DFT results

1. ordered CuIn0.5Al0.5S2 (#82): PBE+D3 V/N 19.7 Å3/atom